Calculated properties

When the gas-phase ligand-exchange TS for TaHI$_{4}$ + SiH$_{4}$ → TaH$_{2}$I$_{3}$ + SiH$_{3}$I (on the singlet potential energy surface) is calculated with ωB97X-D3(BJ), the d(Si–I) of the forming bond is 2.66 Å and the Mayer's bond order for the nascent silicon-iodine bond is 0.70.